Calculated properties

Sn-doped stepped Ir(211) (one dopant atom on the Ir site 2.2 Å below the surface) | rev-vdW-DF2 | height of the tin atom over the uppermost atoms of the pristine surface -2.24 angstrom | deviation of the tin atom from the regular lattice position 0.01 angstrom | closest tin–iridium contact distance 2.68 angstrom | Bader charge on Sn 1.10 e | maximum host-atom displacement Δr_max 0.08 angstrom